First-principles data

LAK on r²SCAN geometries predicts that a Ga atom (bonded to 4 O at 1.84 to 1.89 Å) in amorphous In-Ga-O with In:Ga = 1:1 (quenched structure 7, no defects) (remark: such values missed their lab check; a learned potential made the glass) has a ⁷¹Ga quadrupole coupling C_Q (eQV_zz/h) of 15.3 MHz.
r2SCAN meta-GGA gives a Ga atom (bonded to 5 O; 3.95 Å from the defect) (the higher in coupling of 2 such) at an O vacancy holding one H (charge +1; as H on metal; the missing O was bonded to 1 In, 1 Ga and 1 Zn; nearest metals In at 1.7 Å, Zn at 2.1 Å, Ga at 2.4 Å, In at 3.2 Å and In at 3.4 Å) in amorphous In-Ga-Zn oxide (In:Ga:Zn = 2:3:1) (remark: such values missed their lab check; a learned potential made the glass; includes a lasting rearrangement of the glass) a ⁷¹Ga quadrupole coupling C_Q (eQV_zz/h) of 16.8 MHz and a η (EFG) of 0.76.
HSE06 on r²SCAN geometries gives a Ga atom (bonded to 4 O; 3.58 Å from the defect) at an O vacancy with one H 3.0 Å away (charge -1; as H on metal; the missing O was bonded to 2 Ga and 2 Zn; the metals nearest to the vacant site are Ga at 1.1 Å, Ga at 1.7 Å, Zn at 2.5 Å, Ga at 3.2 Å and Zn at 3.4 Å) in amorphous Ga-Zn oxide (Ga:Zn = 2:1) (remark: such values missed their lab check; a learned potential made the glass; metals trap two of the electrons; includes a lasting rearrangement of the glass) a ⁷¹Ga quadrupole coupling C_Q (eQV_zz/h) of 23.5 MHz.
r²SCAN with semicore states gives a Ga atom (bonded to 4 O at 1.82 to 1.89 Å) in amorphous Ga-Zn-O with Ga:Zn = 1:2 (quenched structure 3, no defects) (remark: such values missed their lab check; a learned potential made the glass) a ⁷¹Ga quadrupole coupling C_Q (eQV_zz/h) of -21.8 MHz.
LAK on r²SCAN geometries predicts that a Ga atom (bonded to 4 O at 1.80 to 1.90 Å) in amorphous Ga-Zn oxide (Ga:Zn = 5:1) (defect-free, quenched sample 7) (remark: such values missed their lab check; a learned potential made the glass) has a ⁷¹Ga quadrupole coupling C_Q (eQV_zz/h) of 15.8 MHz.
HSE06 on r²SCAN geometries predicts that a Ga atom (bonded to 4 O; 3.40 Å from the defect) at interstitial H (charge +1; as a hydroxyl; nearest metals Ga at 2.4 Å, Ga at 2.5 Å, In at 2.5 Å, Ga at 2.7 Å and Ga at 3.3 Å) in amorphous In-Ga-O with In:Ga = 1:5 (remark: such values missed their lab check; a learned potential made the glass) has a ⁷¹Ga quadrupole coupling C_Q (eQV_zz/h) of 18.5 MHz.
r2SCAN meta-GGA gives a Ga atom (bonded to 4 O; 2.30 Å from the defect) at interstitial H (charge +1; as a hydroxyl; nearest metals Ga at 2.3 Å, Zn at 2.4 Å, Zn at 2.5 Å, Ga at 2.7 Å and Ga at 2.8 Å) in amorphous Ga-Zn oxide (Ga:Zn = 1:1) (remark: such values missed their lab check; a learned potential made the glass; the sign means little, as η is near 1) a ⁷¹Ga quadrupole coupling C_Q (eQV_zz/h) of 12.9 MHz and a η (EFG) of 0.95.
r²SCAN with semicore states gives a Ga atom (bonded to 4 O at 1.82 to 1.88 Å) (the higher in coupling of 2 such) in amorphous mixed oxide of indium, gallium and zinc in the atomic proportions 1:4:1 (quenched structure 7, no defects) (remark: such values missed their lab check; a learned potential made the glass) a ⁷¹Ga quadrupole coupling C_Q (eQV_zz/h) of 18.8 MHz.